Within BLYP, a neutral Bi-on-Pd antisite in Ba5Pd2Bi in Fmmm (32-atom cell, from the pure elements) (remark: doubtful: it includes the strain energy of another functional's geometry) is found to have a formation energy of -0.40 eV.
Within GGA-PBEsol, a neutral missing sulfur atom (V_S) in a sheet of WSTe (36-atom cell, chemical potentials of the pure elements) is found to have a formation energy of 3.13 eV.
Neutral interstitial oxygen (O_i) in SnMgO2 in Aem2 (32-atom cell, chemical potentials of the pure elements) was studied in LDA (remark: doubtful: it includes the strain energy of another functional's geometry), where its formation energy equals -1.45 eV.
A neutral missing copper atom (V_Cu) (4-fold site) in Cu2CaP2 in P4/nmm (30-atom cell, chemical potentials of the pure elements) was studied in vdW-DF (remark: doubtful: it includes the strain energy of another functional's geometry), where its formation energy equals 0.69 eV.
A neutral Ar interstitial in HgCrF6 in R-3 (32-atom cell, from the pure elements) was studied in HSE (remark: doubtful: it includes the strain energy of another functional's geometry), where its formation energy equals 2.07 eV.
Within MACE-MPA-0 (machine-learned potential), a neutral cerium-on-rhodium antisite (Ce_Rh) (next to 3 Ce and 6 Pb) in PbRhCe in P-62m (27-atom cell, chemical potentials of the pure elements) is found to have a formation energy of 1.78 eV.
A neutral missing sulfur atom (V_S) in Mo3S3Br in R-3 (28-atom cell, chemical potentials of the pure elements) was studied in HSE (remark: doubtful: it includes the strain energy of another functional's geometry), where its formation energy equals 2.83 eV.
Within vdW-DF3-opt2, a neutral Y vacancy (site 1 of 2) in Y3TaPt12 in P4/mmm (32-atom cell, from the pure elements) (remark: doubtful: it includes the strain energy of another functional's geometry) is found to have a formation energy of 5.91 eV.
A neutral indium-on-aluminum antisite (In_Al) (next to 4 P) in Al2In5N2P5 in Imm2 (28-atom cell, chemical potentials of the pure elements) was studied in LDA (remark: doubtful: it includes the strain energy of another functional's geometry), where its formation energy equals 0.84 eV.
Within GGA-PBEsol, a neutral bismuth-on-platinum antisite (Bi_Pt) (11-fold site) in Pt5SiBi in P4/mmm (28-atom cell, chemical potentials of the pure elements) is found to have a formation energy of 2.10 eV.
Neutral nitrogen in an interstitial position (N_i) in CoUAs2 in P4/nmm (32-atom cell, chemical potentials of the pure elements) was studied in GGA-PBEsol (remark: doubtful), where its formation energy equals 0.51 eV.
Within r²SCAN, a neutral missing lanthanum atom (V_La) in Sc2YLaO6 in Pmn2_1 (40-atom cell, chemical potentials of the pure elements) is found to have a formation energy of 13.28 eV.
Within r²SCAN, a neutral missing titanium atom (V_Ti) in Al2Ti in Pmmn (24-atom cell, Al-rich growth conditions) is found to have a formation energy of 1.79 eV.
Within r²SCAN+D3(BJ), neutral interstitial indium (In_i) in AlGaIn2As4 in I-42m (40-atom cell, chemical potentials of the pure elements) (remark: doubtful: it includes the strain energy of another functional's geometry) is found to have a formation energy of 2.64 eV.
A neutral missing hafnium atom (V_Hf) in Ni5HfSc4 in P4/mmm (40-atom cell, chemical potentials of the pure elements) was studied in r²SCAN, where its formation energy equals 2.83 eV.
Within GGA-PBEsol, neutral interstitial silver (Ag_i) in Zn5Ag7Sr in C2 (26-atom cell, chemical potentials of the pure elements) (remark: doubtful: the cell, or its vacuum, may be too small for this result) is found to have a formation energy of 1.74 eV.
A neutral silicon-on-germanium antisite (Si_Ge) in Ag2CaGeSi in I4mm (25-atom cell, chemical potentials of the pure elements) was studied in r²SCAN, where its formation energy equals 0.06 eV.
A neutral calcium-on-cobalt antisite (Ca_Co) in dolomite-type CoCaC2O6 (40-atom cell, chemical potentials of the pure elements) was studied in r²SCAN+rVV10, where its formation energy equals -4.74 eV.
A neutral tin-on-zirconium antisite (Sn_Zr) in SnZrHfN in P-6m2 (32-atom cell, chemical potentials of the pure elements) was studied in HSE (remark: doubtful: it includes the strain energy of another functional's geometry), where its formation energy equals 4.25 eV.
A neutral Zr vacancy in ZrIr2Cu in P4/mmm (32-atom cell, from the pure elements) was studied in r²SCAN, where its formation energy equals 5.42 eV.
Neutral interstitial manganese (Mn_i) in Mn3Cs2Se4 in Ibam (36-atom cell, chemical potentials of the pure elements) was studied in r²SCAN+rVV10 (remark: not the ground state; doubtful: it includes the strain energy of another functional's geometry), where its formation energy equals 1.20 eV.
Within vdW-DF-cx, a neutral missing zinc atom (V_Zn) in ZnAg2La in R-3m (32-atom cell, chemical potentials of the pure elements) (remark: doubtful: it includes the strain energy of another functional's geometry) is found to have a formation energy of 1.42 eV.
Within HSE, a neutral gallium-on-arsenic antisite (Ga_As) (site 4 of 7) in GaIn7PAs7 in P1 (32-atom cell, chemical potentials of the pure elements) (remark: doubtful: it includes the strain energy of another functional's geometry) is found to have a formation energy of 2.32 eV.
Within r²SCAN+SOC, a neutral missing zirconium atom (V_Zr) (site 1 of 2) in ordered Zr3Ga0.5Al0.5 in P-6m2 (24-atom cell, chemical potentials of the pure elements) is found to have a formation energy of 1.88 eV.
Within OFR2, a neutral Pd interstitial in CaLaPd5As2 in P4/mmm (36-atom cell, from the pure elements) (remark: doubtful: it includes the strain energy of another functional's geometry) is found to have a formation energy of 1.20 eV.
A neutral Ni vacancy in TiPdNiAl in F-43m (32-atom cell, from the pure elements) was studied in PET-OMat-S (machine-learned potential), where its formation energy equals 1.23 eV.
A neutral mercury-on-silver antisite (Hg_Ag) (site 1 of 2) in tetragonal silver tetraiodomercurate(II) (35-atom cell, chemical potentials of the pure elements) was studied in MACE-MPA-0+D3(BJ) (machine-learned potential), where its formation energy equals 0.41 eV.
Within GGA-PBEsol, a neutral missing tellurium atom (V_Te) (site 2 of 2) in BiCu2LaO2Te2 in P4mm (32-atom cell, chemical potentials of the pure elements) is found to have a formation energy of 2.42 eV.
Within r²SCAN, a neutral Ba interstitial in Ba6SSe3Te2 in C2/m (36-atom cell, from the pure elements) is found to have a formation energy of 2.53 eV.
Within mBEEF, a neutral yttrium-on-aluminum antisite (Y_Al) in Al2Cu3Y in P6/mmm (54-atom cell, chemical potentials of the pure elements) (remark: doubtful: it includes the strain energy of another functional's geometry) is found to have a formation energy of 2.00 eV.
A neutral Rh vacancy in RhPtPd6 in P4/mmm (32-atom cell, from the pure elements) was studied in r²SCAN, where its formation energy equals 0.92 eV.
A neutral Ga interstitial in Ga6PAs4Sb in Cm (36-atom cell, from the pure elements) was studied in GGA-PBEsol (remark: doubtful), where its formation energy equals 1.82 eV.